{"compound": "trigonal intermetallic YNpIr₃In", "space_group": "No. 164", "method": "r2SCAN meta-GGA", "decomposition energy (negative if stable) [meV per atom]": 70, "electronic density of states at the Fermi level N(EF) [per eV per atom]": 0.54}
{"compound": "cubic cesium thallium chloride CsTl₃Cl₄", "space_group": "No. 229", "method": "r2SCAN+rVV10", "formation energy per atom [eV/atom]": -1.47}
{"compound": "tetragonal sodium barium indium antimonide NaBaInSb₂", "space_group": "No. 119", "method": "r2SCAN+rVV10", "calculated Eg [eV]": 0.00}
{"compound": "tetragonal thallium silver manganese telluride TlAgMnTe₂", "space_group": "No. 119", "method": "r2SCAN+rVV10", "calculated density [g/cm^3]": 7.32, "decomposition energy (negative if stable) [meV per atom]": -2, "E_coh per atom [eV/atom]": 3.17}
{"compound": "tetragonal potassium magnesium aluminum telluride KMg₂AlTe₄", "space_group": "No. 121", "method": "r2SCAN+rVV10", "volume per atom [Å3/atom]": 33.3}
{"compound": "tetragonal NaTl₂SbTe₄", "space_group": "No. 121", "method": "r2SCAN+rVV10", "bulk modulus K [GPa]": 21}
{"compound": "rhombohedral potassium ruthenium fluoride KRuF₆", "space_group": "No. 148", "method": "r2SCAN meta-GGA", "max. atomic moment [μB]": 1.62, "spontaneous magnetization [T]": 0.00, "min(E_non-FM) − EFM [meV per magnetic atom]": -2}
{"compound": "K5AgBi2", "space_group": "R-3m", "method": "r2SCAN+rVV10", "magnetic moment per atom [μ_B/atom]": 0.00}
{"compound": "Laves phase CsBi₂", "method": "r2SCAN meta-GGA", "shear modulus of elasticity [GPa]": 11, "elastic modulus [GPa]": 29}
{"compound": "Li3VO4", "space_group": "Pmn21", "system": "gap: HSE06", "method": "the Bethe-Salpeter equation (on r2SCAN's bands)", "BSE-calculated electron–hole binding energy of the lowest-lying spin-singlet exciton [eV]": 2.835, "energy of the first bright exciton relative to the lowest singlet exciton [meV]": 328, "total oscillator strength density of the lowest-lying bright exciton [per nm³]": 0.24, "oscillator strength of the first bright exciton along its strongest polarization direction [per nm³]": 0.7, "singlet–triplet energy gap ΔEST [meV]": 363.0}
{"compound": "orthorhombic lithium chromium titanium oxide Li₂CrTiO₄", "space_group": "No. 74", "method": "r2SCAN+rVV10", "calculated density [g/cm^3]": 4.21, "decomposition energy (negative if stable) [meV per atom]": 44, "E_coh per atom [eV/atom]": 5.58, "electronic density of states at the Fermi level N(EF) [per eV per atom]": 0.19}
{"compound": "cubic SrMnO₃", "system": "double counting: following, kelvin: 600", "method": "PBEsol+DMFT at 600 K", "relative spectral weight of the magnetic ions at the poorer edge of that gap [%]": 58}
{"compound": "monoclinic barium lanthanum sulfide BaLa₂S₄", "space_group": "No. 6", "method": "r2SCAN meta-GGA", "calculated Eg [eV]": 2.61}
{"compound": "tetragonal samarium silver antimonide SmAgSb₂", "space_group": "No. 129", "method": "r2SCAN meta-GGA", "formation energy per atom [eV/atom]": -0.76}
{"compound": "tetragonal calcium lanthanum fluoride Ca₂LaF₇", "space_group": "No. 139", "method": "r2SCAN meta-GGA", "volume per atom [Å3/atom]": 12.9}
{"compound": "monoclinic H₄S₃O₆Cl₆", "space_group": "No. 5", "method": "r2SCAN+D4", "formation energy per atom [eV/atom]": -0.72}